Simulation summary

- TiNbMo (P3m1), Mn(Mo), 1 out of 9: r²SCAN+rVV10 N(E) within ~0.4 eV of EF 1.046 states/eV per atom
- ordered PtS0.8SeTe0.2 (P3m1), Se(S) (q = 0) (site 2 of 4), 45-atom supercell, elemental reference states: PET-OMat-S (machine-learned potential) (remark: doubtful: it includes the strain energy of another functional's geometry) formation enthalpy -0.03 eV
- Sc2ZrTaNi8Ga4 (Imm2): BEEF-vdW N(E) within ~0.4 eV of EF 0.626 states/eV per atom
- MgVF6 (R-3), Va(Mg) (q = 0), simulation box of 32 atoms: r2SCAN mean outward displacement of first-shell atoms from the defect site 0.135 Å, maximum displacement of a host atom from its unrelaxed position 0.139 Å
- C3N (Cmmm), neutral N vacancy, 32-atom cell: r²SCAN+D3(BJ) mean outward displacement of first-shell atoms from the defect site -0.609 Å, maximum displacement of a host atom from its unrelaxed position 0.609 Å
- V5Cr (Cmmm), (100) surface, 6.2 Å film: r2SCAN calculated bandgap energy 0.00 eV
- rhombohedral LaGaO3: SCAN+rVV10 formation energy -3.09 eV atom⁻¹
- HP-clinoenstatite MgSiO3, Pb(Si), 1 out of 8: SevenNet-0 (machine-learned potential) substitution energy 7.32 eV
- Cs2TaBr2I4 (C2/m): PBEsol atomic volume 38.7 Å³/atom
- Mn5Fe3Co4Sn2Si2 (I-42m): PET-OMat-S (machine-learned potential) isotropic shear modulus μ (Hill approximation) 65.79 GPa, Young's modulus (Voigt–Reuss–Hill average) 170.2 GPa, highest zone-center phonon frequency of the computed cell 336.7 cm⁻¹, ΔE_mix vs. P-4m2 Mn4Co2SnSi and P-4m2 Fe4Co2SnSi 53.11 meV atom⁻¹, Poisson's ratio from the Hill-averaged bulk and shear moduli 0.293, longitudinal wave velocity of the polycrystalline aggregate 5.215 km s⁻¹
- Sc2AuAg3 (P4mm), Pb(Ag) (next to 5 Ag and 5 Sc), 1 out of 12: HSE06 substitution energy 0.15 eV
- PtSbSe (P3m1), (11-20) facet, 15.5 Å thick: r2SCAN average nearest-neighbour interatomic distance 2.563 Å, film thickness (nucleus to nucleus) 14.83 Å, minimum nearest-neighbour distance 2.420 Å
- Hf6CuAs2 (P-62m), (10-10) facet, 6.3 Å thick: PBEsol calculated bandgap energy 0.00 eV
- ordered Zr0.4Ti0.6N (Immm), v(Ti) (q = 0) (site 1 of 2), 50-atom supercell, elemental reference states: r2SCAN formation enthalpy 2.32 eV
- Ti (P6/mmm), Li substituting for Ti (14-fold site), 2.78% Li: r2SCAN N(E) within ~0.4 eV of EF 1.014 states/eV per atom
- PdNi2Sn4 (C2/m), (001) facet, 10.1 Å thick: HSE06 E_vac − EF 4.35 eV